DFT results

According to PBEsol, a 2D form of GeS₆TaV (+1.5% uniaxial strain in its plane, at right angles to a shortest lattice vector) has a calculated band gap of 0.2 eV.